Relaxed structures from a DFT study of an O vacancy near the interface of Al-doped HfO2/SiO2 on Si(001)

They can include metastable forms and reference structures, such as a clean host or a free molecule. Learned potentials proposed many of the starting structures, and made any amorphous part.

A reaction's end (Al4H5Hf30O129Si122, net moment 1 μB), relaxed in r2SCAN:
290
Lattice="10.8885 0 0 0 10.8885 0 1.0586 -0.7859 38.2747" pbc="T T T"
O 2.981 2.785 0.145
Si 9.403 9.183 0.279
Si 1.962 1.539 0.392
Si 9.954 4.231 0.462
Si 1.222 6.489 0.514
Si 6.463 0.756 0.556
Si 7.257 6.909 0.55
Si 4.818 9.921 0.632
Si 4.108 3.84 0.651
Si 0.226 2.589 1.666
Si 0.102 8.115 1.736
Si 8.316 10.757 1.694
Si 5.642 2.568 1.847
Si 8.411 5.347 1.84
Si 2.873 5.414 1.831
Si 5.688 8.108 1.822
Si 2.994 10.829 1.777
Si 9.718 1.25 3.031
Si 1.539 3.96 3.141
Si 7.021 3.969 3.14
Si 4.274 6.761 3.143
Si 1.554 9.448 3.056
Si 4.26 1.278 3.25
Si 9.716 6.746 3.203
Si 7.056 9.413 3.21
Si 0.193 -0.088 4.436
Si 8.392 2.609 4.472
Si 0.197 5.342 4.506
Si 5.638 5.355 4.476
Si 2.896 8.105 4.486
Si 5.653 10.781 4.54
Si 2.89 2.644 4.554
Si 8.367 8.062 4.585
Si 1.523 1.258 5.87
Si 7.019 1.273 5.861
Si 4.282 4.009 5.862
Si 9.717 3.983 5.867
Si 1.562 6.711 5.852
Si 6.977 6.693 5.897
Si 4.26 9.433 5.885
Si 9.75 9.448 5.86
Si 2.895 -0.092 7.242
Si 8.372 -0.094 7.212
Si 5.639 2.634 7.211
Si 11.067 2.623 7.239
Si 8.348 5.331 7.245
Si 2.924 5.36 7.218
Si 5.612 8.062 7.249
Si 11.082 8.064 7.214
Si 4.277 1.28 8.589
Si 9.703 1.254 8.595
Si 1.566 3.993 8.577
Si 6.98 3.973 8.603
Si 4.256 6.698 8.612
Si 9.713 6.717 8.598
Si 1.528 9.415 8.59
Si 7.001 9.445 8.576
Si 5.652 -0.079 9.948
Si 8.329 2.591 9.95
Si 11.1 5.352 9.941
Si 2.881 8.061 9.948
Si 11.042 -0.125 9.951
Si 2.909 2.631 9.96
Si 5.622 5.336 9.963
Si 8.338 8.087 9.959
Si 9.721 3.956 11.24
Si 1.533 1.227 11.277
Si 4.276 3.978 11.346
Si 1.543 6.716 11.35
Si 6.96 6.73 11.309
Si 4.263 9.431 11.252
Si 7 1.254 11.378
Si 9.671 9.445 11.367
Si 2.923 -0.117 12.618
Si 11.029 2.561 12.61
Si 8.384 5.342 12.561
Si 5.638 2.624 12.731
Si 2.937 5.364 12.701
Si 5.551 8.09 12.666
Si 11.045 8.08 12.704
Si 8.313 -0.115 12.806
Si 1.529 3.937 13.897
Si 4.257 1.219 14.038
Si 7.021 4.074 13.991
Si 9.664 6.691 14.009
Si 1.577 9.42 14.017
Si 9.708 1.273 14.139
Si 4.255 6.725 14.137
Si 6.872 9.398 14.127
Si 10.887 5.084 15.207
Si 7.845 7.568 15.212
Si 0.562 0.175 15.324
Si 2.706 2.455 15.263
Si 8.585 2.988 15.34
Si 6.151 5.86 15.26
Si 3.003 8.236 15.493
Si 5.219 10.489 15.475
O 1.62 1.332 15.786
O 9.757 4.047 15.766
O 4.119 9.354 15.935
H 3.32 3.115 16.443
O 0.835 5.567 16.512
H 8.2 7.905 16.61
O 11.121 10.31 16.739
O 7.877 2.624 16.768
O 5.884 5.437 16.82
O 5.657 0.304 16.875
O 2.305 7.663 16.882
H 1.034 3.149 17.625
Si 1.195 6.694 17.593
O 9.857 1.373 17.913
O 10.708 7.476 17.945
Si 10.556 -0.056 18.152
Si 8.416 2.045 18.177
Si 6.026 0.109 18.443
Si 5.493 5.488 18.371
O 4.007 4.873 18.507
O 9.479 9.729 18.63
O 7.379 0.951 18.69
O 6.321 9.434 18.711
O 1.719 5.962 18.951
O 5.605 6.977 18.989
O 8.186 7.552 19
Si 9.684 8.164 18.989
O 6.465 4.543 19.223
O 0.792 0.093 19.316
O 8.607 3.15 19.347
O 4.912 0.668 19.475
Si 6.704 8.071 19.474
Si 2.812 4.935 19.587
O 2.235 3.451 19.95
Si 7.611 4.072 20.22
O 10.359 8.076 20.454
O 8.497 5.336 20.77
Si 11.461 0.606 20.855
O 9.815 0.946 20.966
O 3.402 5.524 20.985
O 6.679 8.241 21.078
O 7.032 0.224 21.303
Si 1.96 2.518 21.284
Hf 5.026 0.792 21.449
O 6.899 3.288 21.462
Si 8.518 0.515 21.82
O 0.846 10.267 21.915
O 3.408 2.106 22.002
O 3.995 10.23 22.15
Si 9.022 5.827 22.207
O 1.999 7.904 22.188
Hf 10.903 8.455 22.267
O 1.116 3.354 22.358
O 10.634 5.817 22.452
Al 7.568 8.664 22.475
O 8.95 9.914 22.534
Hf 3.179 6.465 22.656
O 8.812 7.397 22.651
O 8.314 1.457 23.152
O 8.235 4.86 23.262
O 5.556 1.501 23.358
Hf 6.929 2.992 23.443
Al 11.499 4.602 23.407
O 4.362 7.8 23.424
Hf 2.899 9.479 23.557
O 1.978 5.627 24.024
O 6.961 9.086 24.077
O 0.813 8.759 24.23
O 5.15 3.811 24.341
Hf 3.841 2.103 24.404
O 2.599 0.425 24.543
O 10.408 3.925 24.627
Hf 8.617 -0.18 24.653
O 10.38 0.7 24.671
O 2.235 3.251 24.928
Hf 5.592 8.007 25.223
Hf 8.738 5.208 25.27
O 6.943 6.264 25.261
Hf 11.284 2.223 25.439
O 7.576 3.498 25.377
O 3.951 9.351 25.363
O 4.303 6.303 25.7
O 10.249 6.384 25.701
O 7.595 0.928 25.8
Hf 2.497 5.141 26.031
Hf 11.051 8.221 26.038
O 9.318 9.378 26.009
Hf 5.7 4.792 26.117
O 4.324 1.498 26.295
Hf 2.982 -0.129 26.66
O 1.521 1.413 26.894
O 3.925 4.114 26.982
O 1.569 6.803 26.956
O 6.344 8.572 27.015
O 10.084 2.328 27.134
O 0.99 4.291 27.149
O 1.487 9.363 27.108
Hf 8.089 2.288 27.16
O 8.698 4.747 27.336
O 6.287 3.283 27.549
O 9.99 7.695 27.841
O 6.146 5.917 27.862
Hf 10.459 5.695 27.994
Hf 8.709 9.306 28.01
O 3.889 9.102 28.184
O 7.97 0.401 28.293
Hf 4.444 2.462 28.284
O 3.173 0.786 28.53
Hf 0.975 2.616 28.514
Hf 2.1 7.995 28.617
Hf 5.644 7.728 28.721
O 3.661 6.656 29
O 10.226 10.017 29.032
O 2.76 3.341 29.185
Hf 7.121 4.752 29.16
O 7.659 8.296 29.348
O 7.98 2.862 29.402
O 5.464 0.976 29.458
O 10.829 4.107 29.469
O 11.701 6.596 29.578
O 5.232 3.937 29.789
O 8.945 5.8 29.759
Hf 3.899 -0.526 29.882
Hf 7.433 1.1 30.055
O 1.912 9.496 30.083
Hf 3.6 5.044 30.177
O 0.841 1.514 30.282
O 6.478 6.348 30.429
O 5.081 8.723 30.471
Hf 10.973 -0.415 30.733
Al 8.11 7.124 30.736
Hf 10.95 5.374 31.035
O 8.939 0.206 31.112
O 1.985 4.868 31.443
O 3.837 -0.014 31.77
O 6.585 0.358 31.815
O 4.056 6.166 31.775
Al 1.227 2.213 31.897
O 9.492 6.641 32.035
O 7.506 8.277 32.001
Hf 5.45 7.647 32.246
O 10.12 9.187 32.216
O 10.884 3.484 32.339
O 0.957 7.093 32.517
Si 5.167 0.05 32.646
O 11.475 0.673 32.623
O 2.754 2.495 32.649
Hf 7.988 10.06 32.734
Si 10.402 7.726 32.893
O 7.277 3.466 33.136
Hf 2.575 6.036 33.23
O 6.284 6.077 33.203
O 5.679 9.513 33.22
O 3.545 8.012 33.355
O 5.123 1.413 33.49
O 4.682 3.956 33.515
O 9.166 1.434 33.589
Si 3.944 2.512 33.717
Si 6.189 4.581 33.738
Si 10.698 0.957 34.027
Si 10.957 3.745 34.009
Si 8.299 2.741 34.197
O 1.064 4.952 34.189
O 9.422 3.876 34.545
O 10.121 8.001 34.486
O 11.416 2.281 34.631
O 3.495 -0.429 34.661
O 7.623 -0.444 34.668
Si 3.221 8.869 34.711
O 10.681 -0.328 34.985
O 3.483 5.868 34.993
O 1.637 8.646 34.979
O 3.515 2.133 35.25
O 6.593 4.598 35.29
O 7.504 2.073 35.425
Si 11.026 9.02 35.429
Si 7.086 0.543 35.837
Si 3.888 0.651 35.841
O 4.043 8.224 35.942
O 5.478 0.485 36.148
Si 3.902 6.645 36.325
Si 6.361 4.948 36.825
O 5.299 6.152 36.965
O 10.856 8.894 37.022
O 2.912 0.249 37.09
O 7.85 0.236 37.233
H 10.353 2.898 37.522
O 7.749 5.408 37.477
O 2.788 6.511 37.477
H 5.607 8.822 37.489
O 5.832 3.622 37.558
O 1.241 4.558 38.245
O 9.375 7.223 38.251

A reaction's end (Al4H5Hf30O129Si122, net moment 1 μB), relaxed in r2SCAN:
290
Lattice="10.8885 0 0 0 10.8885 0 1.0586 -0.7859 38.2747" pbc="T T T"
O 3.004 2.793 0.136
Si 9.417 9.192 0.288
Si 1.978 1.555 0.406
Si 9.98 4.246 0.467
Si 1.245 6.503 0.529
Si 7.27 6.915 0.544
Si 6.476 0.764 0.562
Si 4.832 9.93 0.64
Si 4.126 3.846 0.66
Si 0.254 2.611 1.677
Si 0.127 8.136 1.74
Si 8.341 10.778 1.692
Si 3.018 -0.038 1.787
Si 2.901 5.43 1.837
Si 8.434 5.364 1.836
Si 5.714 8.121 1.823
Si 5.667 2.583 1.851
Si 9.746 1.27 3.033
Si 1.569 3.983 3.149
Si 7.051 3.989 3.138
Si 4.304 6.779 3.145
Si 1.581 9.471 3.059
Si 9.742 6.766 3.201
Si 7.085 9.433 3.207
Si 4.291 1.299 3.256
Si 0.229 -0.058 4.438
Si 5.693 -0.08 4.539
Si 8.429 2.639 4.469
Si 0.233 5.374 4.505
Si 5.679 5.383 4.475
Si 2.934 8.136 4.481
Si 2.93 2.675 4.558
Si 8.405 8.093 4.582
Si 1.605 6.746 5.846
Si 1.565 1.291 5.869
Si 7.061 1.306 5.856
Si 4.328 4.042 5.861
Si 9.757 4.015 5.863
Si 7.02 6.726 5.893
Si 4.302 9.464 5.88
Si 9.79 9.48 5.859
Si 2.947 -0.053 7.236
Si 8.421 -0.05 7.206
Si 0.228 2.666 7.234
Si 5.691 2.672 7.208
Si 2.979 5.408 7.208
Si 8.4 5.373 7.24
Si 0.245 8.104 7.21
Si 5.662 8.102 7.242
Si 4.332 1.32 8.584
Si 9.758 1.296 8.588
Si 1.623 4.046 8.56
Si 7.036 4.016 8.595
Si 4.313 6.744 8.607
Si 9.772 6.758 8.593
Si 1.583 9.459 8.584
Si 7.05 9.491 8.565
Si 11.106 -0.073 9.943
Si 5.711 -0.032 9.947
Si 8.395 2.645 9.94
Si 2.969 2.69 9.936
Si 0.284 5.405 9.936
Si 2.944 8.114 9.94
Si 8.403 8.144 9.938
Si 5.687 5.387 9.954
Si 9.805 4 11.23
Si 1.595 1.3 11.255
Si 4.335 4.029 11.325
Si 1.615 6.777 11.348
Si 7.041 6.786 11.284
Si 4.316 9.484 11.254
Si 7.07 1.309 11.365
Si 9.736 9.496 11.352
Si 8.492 5.417 12.527
Si 2.985 -0.021 12.599
Si 11.101 2.609 12.623
Si 5.633 8.137 12.64
Si 5.708 2.688 12.704
Si 3.008 5.413 12.691
Si 11.119 8.152 12.698
Si 8.401 -0.045 12.79
Si 1.602 3.992 13.902
Si 7.122 4.141 13.916
Si 4.334 1.295 14.028
Si 9.769 6.744 14.011
Si 1.615 9.552 13.993
Si 4.351 6.761 14.112
Si 6.958 9.467 14.076
Si 9.787 1.32 14.169
Si 10.967 5.122 15.241
Si 6.304 5.928 15.193
Si 7.946 7.661 15.164
Si 2.791 2.526 15.27
Si 8.64 3.051 15.313
Si 3.082 8.336 15.334
Si 0.63 0.257 15.438
Si 5.314 10.546 15.426
O 1.694 1.432 15.828
O 9.82 4.089 15.784
O 4.207 9.408 15.838
H 3.416 3.201 16.433
O 0.928 5.587 16.554
H 8.255 7.986 16.575
O 7.842 2.674 16.685
O 2.275 7.827 16.66
O 6.277 5.449 16.764
O 5.731 0.288 16.858
O 11.218 10.476 16.909
Si 1.244 6.879 17.462
O 10.711 7.58 17.774
O 9.599 1.292 17.943
O 4.118 5.292 18.137
Si 8.257 2.147 18.155
Si 5.671 5.705 18.222
Si 10.546 0.052 18.301
Si 5.971 0.15 18.459
O 5.74 7.238 18.706
O 7.045 1.318 18.777
O 6.681 9.623 18.759
O 1.902 6.458 18.875
O 9.701 9.704 18.904
O 8.294 7.558 18.989
Si 9.813 8.092 19.013
O 8.55 3.314 19.235
O 6.41 4.793 19.317
Si 3.053 5.426 19.336
O 4.683 0.37 19.397
Si 6.845 8.173 19.422
O 0.653 0.487 19.53
O 2.41 3.961 19.571
Si 7.579 4.162 20.203
O 10.496 7.656 20.406
O 3.769 5.912 20.713
O 8.564 5.314 20.816
O 9.403 0.913 20.986
Si 2.126 3.2 20.971
O 6.699 8.185 21.033
Si 10.994 0.47 21.07
O 6.651 0.342 21.291
Hf 4.65 0.7 21.36
O 3.315 2.187 21.366
O 6.861 3.347 21.42
O 11.241 9.941 21.799
Si 8.115 0.496 21.856
H 0.786 1.47 21.903
O 2.038 4.368 22.171
O 2.043 7.673 22.223
Hf 10.968 8.06 22.239
O 3.728 10.111 22.209
Si 9.049 5.706 22.284
Al 7.502 8.487 22.509
O 8.552 9.932 22.541
O 10.641 5.639 22.641
Hf 3.21 6.176 22.562
O 8.859 7.314 22.666
O 8.001 1.402 23.229
O 5.147 1.6 23.334
O 8.14 4.801 23.287
Hf 6.697 2.997 23.363
Al 0.866 4.455 23.576
O 4.308 7.514 23.573
Hf 2.913 9.217 23.705
O 6.885 8.861 24.127
O 5.043 3.911 24.296
O 2 5.676 24.316
O 0.852 8.623 24.256
O 1.917 3.036 24.474
O 10.36 3.77 24.549
Hf 8.486 -0.291 24.627
O 10.261 0.562 24.583
O 2.687 0.271 24.664
Hf 3.757 2.127 24.75
Hf 8.729 5.027 25.264
O 6.914 6.12 25.324
Hf 5.583 7.845 25.317
Hf 11.16 2.06 25.393
O 7.436 3.377 25.36
O 3.958 9.16 25.493
O 10.181 6.276 25.73
O 7.533 0.793 25.862
O 4.302 6.242 26.033
Hf 10.962 8.147 26.043
O 9.25 9.287 25.99
Hf 5.685 4.663 26.15
Hf 2.49 5.25 26.176
O 4.417 1.236 26.463
O 3.806 3.704 26.594
Hf 2.964 -0.277 26.709
O 1.599 1.454 26.786
O 10.041 2.175 27.145
O 0.934 4.231 27.102
O 1.455 6.769 27.064
O 6.387 8.48 27.106
O 1.399 9.29 27.148
Hf 8.025 2.177 27.175
O 8.66 4.586 27.335
O 6.215 3.186 27.591
O 9.851 7.597 27.83
O 6.099 5.794 27.924
Hf 10.386 5.618 27.992
Hf 8.575 9.19 27.991
O 3.823 9.026 28.239
O 7.883 0.306 28.328
Hf 4.387 2.325 28.32
Hf 0.956 2.559 28.459
O 3.026 0.722 28.609
Hf 2.015 7.947 28.695
Hf 5.603 7.621 28.777
O 3.569 6.542 29.025
O 10.116 9.909 29.041
O 2.743 3.359 29.09
Hf 7.067 4.641 29.218
O 7.936 2.761 29.422
O 10.819 4.055 29.448
O 7.596 8.206 29.41
O 5.372 0.877 29.489
O 11.583 6.579 29.61
O 5.19 3.816 29.843
O 8.873 5.693 29.794
Hf 3.824 -0.597 29.929
Hf 7.366 1.013 30.079
O 1.835 9.44 30.131
Hf 3.581 4.964 30.244
O 11.668 1.478 30.255
O 6.409 6.261 30.464
O 5.009 8.634 30.506
Hf 10.881 -0.457 30.711
Al 8.048 7.038 30.779
Hf 10.889 5.314 31.036
O 8.878 0.162 31.135
O 1.933 4.823 31.439
O 3.778 -0.1 31.817
O 6.523 0.266 31.83
O 4.01 6.112 31.824
Al 1.18 2.16 31.877
O 7.448 8.212 32.038
O 9.438 6.583 32.052
O 10.057 9.137 32.219
O 10.846 3.435 32.339
Hf 5.394 7.601 32.294
O 0.901 7.043 32.525
O 11.429 0.627 32.605
O 2.721 2.453 32.618
Si 5.114 -0.016 32.683
Hf 7.945 9.995 32.758
Si 10.35 7.678 32.899
O 7.244 3.426 33.127
O 6.249 6.033 33.223
Hf 2.519 6.005 33.255
O 5.629 9.457 33.277
O 3.488 7.985 33.357
O 5.082 1.373 33.483
O 4.65 3.912 33.521
O 9.128 1.394 33.585
Si 3.902 2.472 33.704
Si 6.158 4.534 33.747
Si 10.661 0.911 34.012
Si 10.925 3.692 34.01
Si 8.265 2.702 34.19
O 1.035 4.894 34.201
O 9.391 3.832 34.542
O 10.084 7.959 34.494
O 11.386 2.228 34.623
O 7.593 -0.487 34.683
O 3.442 -0.448 34.671
Si 3.184 8.846 34.714
O 10.645 -0.373 34.966
O 3.454 5.851 35.002
O 1.605 8.599 34.986
O 3.473 2.105 35.238
O 6.589 4.555 35.291
O 7.463 2.039 35.413
Si 10.995 8.984 35.429
Si 7.055 0.514 35.842
Si 3.853 0.632 35.847
O 4.037 8.214 35.928
O 5.445 0.458 36.142
Si 3.903 6.637 36.322
Si 6.377 4.946 36.82
O 5.311 6.149 36.937
O 10.847 8.893 37.023
O 2.894 0.25 37.111
O 7.833 0.23 37.232
H 10.385 2.909 37.525
O 7.764 5.429 37.46
O 2.809 6.523 37.49
H 5.615 8.83 37.497
O 5.86 3.63 37.574
O 1.267 4.574 38.253
O 9.393 7.23 38.259

A reaction's end (Al4H4Hf30O129Si122), relaxed in r2SCAN:
289
Lattice="10.8885 0 0 0 10.8885 0 1.0586 -0.7859 38.2747" pbc="T T T"
O 2.977 2.787 0.142
Si 9.398 9.184 0.276
Si 1.957 1.541 0.389
Si 9.95 4.234 0.459
Si 1.218 6.491 0.512
Si 7.252 6.91 0.547
Si 6.459 0.757 0.552
Si 4.104 3.841 0.647
Si 4.813 9.922 0.63
Si 0.222 2.591 1.663
Si 0.097 8.117 1.733
Si 8.312 10.758 1.691
Si 5.638 2.57 1.844
Si 8.407 5.349 1.838
Si 2.869 5.416 1.828
Si 5.684 8.11 1.819
Si 2.989 10.832 1.774
Si 9.714 1.252 3.028
Si 1.535 3.962 3.139
Si 7.017 3.971 3.137
Si 4.269 6.763 3.14
Si 1.55 9.45 3.053
Si 4.256 1.28 3.247
Si 9.712 6.748 3.201
Si 7.052 9.415 3.207
Si 0.189 -0.086 4.433
Si 8.388 2.611 4.469
Si 0.193 5.344 4.503
Si 5.634 5.357 4.473
Si 2.892 8.107 4.483
Si 5.649 10.783 4.537
Si 2.886 2.647 4.552
Si 8.363 8.064 4.583
Si 1.559 6.713 5.85
Si 1.519 1.261 5.867
Si 7.015 1.275 5.859
Si 4.278 4.011 5.86
Si 9.713 3.985 5.865
Si 6.973 6.695 5.895
Si 4.257 9.435 5.883
Si 9.746 9.451 5.858
Si 2.891 -0.09 7.239
Si 8.368 -0.091 7.21
Si 5.635 2.637 7.209
Si 11.063 2.625 7.238
Si 8.345 5.333 7.243
Si 2.921 5.363 7.217
Si 5.608 8.063 7.247
Si 11.078 8.066 7.212
Si 4.273 1.282 8.586
Si 9.699 1.256 8.594
Si 1.562 3.996 8.576
Si 6.977 3.975 8.601
Si 4.253 6.7 8.612
Si 9.71 6.719 8.596
Si 1.524 9.418 8.588
Si 6.998 9.447 8.574
Si 5.648 -0.076 9.945
Si 8.324 2.593 9.949
Si 11.095 5.355 9.94
Si 2.877 8.064 9.945
Si 11.038 -0.124 9.95
Si 2.906 2.633 9.957
Si 5.62 5.337 9.963
Si 8.334 8.088 9.957
Si 9.717 3.959 11.24
Si 4.26 9.434 11.249
Si 1.529 1.23 11.275
Si 4.273 3.978 11.343
Si 1.538 6.721 11.348
Si 6.96 6.73 11.309
Si 6.994 1.256 11.378
Si 9.668 9.445 11.366
Si 2.921 -0.114 12.614
Si 11.024 2.563 12.609
Si 8.384 5.344 12.566
Si 5.633 2.625 12.733
Si 2.933 5.368 12.694
Si 5.548 8.091 12.661
Si 11.041 8.084 12.708
Si 8.308 -0.115 12.803
Si 1.528 3.94 13.89
Si 4.251 1.219 14.041
Si 7.018 4.074 13.992
Si 9.666 6.692 14.018
Si 1.575 9.429 14.017
Si 9.702 1.271 14.135
Si 4.251 6.727 14.13
Si 6.867 9.397 14.123
Si 10.89 5.078 15.214
Si 7.839 7.568 15.212
Si 0.56 0.186 15.325
Si 2.699 2.461 15.261
Si 8.582 2.984 15.339
Si 6.143 5.862 15.256
Si 2.998 8.235 15.487
Si 5.215 10.485 15.473
O 1.597 1.359 15.796
O 9.759 4.037 15.761
O 4.114 9.35 15.937
H 3.307 3.128 16.44
O 0.835 5.531 16.533
H 8.186 7.908 16.611
O 11.126 10.311 16.737
O 7.88 2.62 16.77
O 5.865 5.443 16.815
O 5.659 0.3 16.87
O 2.293 7.65 16.868
Si 1.191 6.682 17.593
O 9.869 1.377 17.915
O 10.701 7.464 17.938
Si 10.559 -0.058 18.15
Si 8.422 2.038 18.177
Si 6.028 0.104 18.438
Si 5.488 5.484 18.369
O 4.005 4.864 18.513
O 9.479 9.725 18.618
O 7.39 0.934 18.682
O 6.311 9.428 18.708
O 1.722 5.968 18.956
O 5.602 6.969 18.994
O 8.182 7.552 18.997
Si 9.681 8.16 18.981
O 6.471 4.536 19.204
O 0.793 0.08 19.317
O 8.605 3.138 19.354
O 4.917 0.673 19.467
Si 6.699 8.067 19.473
Si 2.806 4.928 19.588
O 2.214 3.446 19.932
Si 7.606 4.067 20.215
O 10.357 8.077 20.447
O 8.491 5.333 20.765
Si 11.46 0.599 20.854
O 9.814 0.938 20.963
O 3.394 5.506 20.991
O 6.675 8.24 21.076
O 7.029 0.225 21.298
Si 1.954 2.517 21.273
Hf 5.022 0.795 21.441
O 6.886 3.29 21.457
Si 8.515 0.513 21.816
O 0.846 10.262 21.917
O 3.405 2.109 21.987
O 3.989 10.232 22.14
Si 9.017 5.825 22.201
O 1.995 7.899 22.181
O 1.112 3.353 22.35
Hf 10.899 8.449 22.262
O 10.629 5.815 22.446
Al 7.564 8.662 22.472
O 8.946 9.913 22.531
O 8.808 7.395 22.645
Hf 3.175 6.462 22.655
O 8.31 1.458 23.146
O 8.23 4.858 23.256
O 5.55 1.5 23.352
Hf 6.923 2.99 23.438
Al 11.495 4.599 23.399
O 4.358 7.802 23.417
Hf 2.893 9.48 23.547
O 1.971 5.626 24.02
O 6.957 9.085 24.073
O 0.808 8.754 24.225
O 5.144 3.81 24.335
Hf 3.835 2.102 24.398
O 2.593 0.425 24.535
Hf 8.612 -0.18 24.648
O 10.403 3.925 24.62
O 10.376 0.698 24.666
O 2.229 3.251 24.923
Hf 5.584 8.007 25.216
Hf 8.732 5.207 25.265
O 6.938 6.263 25.255
Hf 11.278 2.222 25.433
O 7.57 3.498 25.372
O 3.944 9.351 25.356
O 4.297 6.301 25.691
O 10.242 6.383 25.699
O 7.59 0.928 25.795
Hf 2.49 5.14 26.026
Hf 11.046 8.22 26.033
O 9.313 9.378 26.005
Hf 5.694 4.792 26.111
O 4.318 1.499 26.288
Hf 2.975 -0.13 26.654
O 1.515 1.413 26.889
O 1.565 6.803 26.95
O 3.919 4.114 26.977
O 6.336 8.571 27.009
O 10.078 2.328 27.128
O 0.984 4.291 27.145
O 1.481 9.363 27.102
Hf 8.083 2.287 27.155
O 8.691 4.746 27.331
O 6.281 3.282 27.543
O 9.987 7.696 27.838
O 6.139 5.917 27.856
Hf 10.452 5.694 27.99
Hf 8.705 9.307 28.006
O 3.882 9.101 28.179
O 7.965 0.401 28.287
Hf 4.439 2.462 28.279
O 3.169 0.785 28.524
Hf 0.969 2.615 28.509
Hf 2.094 7.995 28.612
Hf 5.638 7.728 28.716
O 3.655 6.656 28.995
O 10.222 10.019 29.028
O 2.754 3.341 29.18
Hf 7.115 4.752 29.154
O 7.653 8.296 29.342
O 7.974 2.862 29.398
O 5.459 0.976 29.453
O 10.823 4.106 29.465
O 11.696 6.595 29.573
O 5.226 3.937 29.784
O 8.94 5.8 29.753
Hf 3.893 -0.527 29.876
Hf 7.427 1.1 30.05
O 1.907 9.496 30.079
Hf 3.594 5.044 30.172
O 11.724 1.514 30.278
O 6.472 6.348 30.423
O 5.076 8.724 30.465
Hf 10.968 -0.414 30.729
Al 8.104 7.124 30.73
Hf 10.945 5.374 31.031
O 8.934 0.206 31.108
O 1.98 4.867 31.439
O 3.832 -0.014 31.764
O 6.579 0.359 31.81
O 4.051 6.166 31.77
Al 1.222 2.213 31.893
O 9.487 6.641 32.029
O 7.501 8.278 31.996
Hf 5.445 7.647 32.241
O 10.116 9.187 32.212
O 10.879 3.484 32.335
O 0.952 7.092 32.513
Si 5.162 0.051 32.641
O 11.47 0.673 32.619
O 2.748 2.496 32.645
Hf 7.983 10.06 32.73
Si 10.397 7.726 32.888
O 7.272 3.466 33.132
Hf 2.57 6.036 33.226
O 6.278 6.077 33.198
O 5.674 9.514 33.215
O 3.54 8.012 33.351
O 5.118 1.414 33.486
O 4.677 3.957 33.513
O 9.161 1.434 33.585
Si 3.939 2.513 33.713
Si 6.184 4.581 33.735
Si 10.693 0.957 34.023
Si 10.952 3.745 34.005
Si 8.294 2.742 34.193
O 1.059 4.952 34.185
O 9.417 3.876 34.541
O 10.116 8.001 34.481
O 11.411 2.281 34.627
O 3.49 -0.428 34.657
O 7.618 -0.444 34.664
Si 3.216 8.869 34.706
O 10.676 -0.329 34.98
O 3.477 5.869 34.99
O 1.632 8.646 34.975
O 3.51 2.133 35.246
O 6.589 4.599 35.286
O 7.499 2.073 35.421
Si 11.021 9.02 35.425
Si 7.081 0.543 35.833
Si 3.883 0.652 35.838
O 4.038 8.225 35.938
O 5.473 0.485 36.145
Si 3.897 6.646 36.322
Si 6.356 4.949 36.821
O 5.295 6.153 36.961
O 10.851 8.894 37.018
O 2.907 0.25 37.087
O 7.845 0.237 37.23
H 10.349 2.901 37.519
O 7.745 5.409 37.475
O 2.785 6.513 37.474
H 5.602 8.823 37.487
O 5.828 3.624 37.554
O 1.237 4.56 38.243
O 9.371 7.224 38.248
